Calculated properties

body-centered cubic Nb(111)/rhombohedral RbYS2(0001) stack by r2SCAN+rVV10 => shortest nearest-neighbour distance across the interface 3.71 Å, interface dipole (ID) 2.06 eV
Im-3m Fe(110) on P42/mnm GeO2(110), fit 2 by r2SCAN+rVV10 => shortest nearest-neighbour distance across the interface 1.99 Å, interface dipole (ID) -1.22 eV
face-centered cubic Pt(111)/orthorhombic Ag2SO4(001) stack by r2SCAN+rVV10 => shortest nearest-neighbour distance across the interface 2.13 Å, interface dipole (ID) 0.0883 eV
fcc Cu(111)/orthorhombic YBO3(100) stack by r2SCAN+rVV10 => shortest nearest-neighbour distance across the interface 2.07 Å, interface dipole (ID) 1.75 eV